Simulation summary

Within LDA, the (10-11) surface of Hf4GaAlC2 [P-6m2] is found to have a surface energy of 2.37 J/m².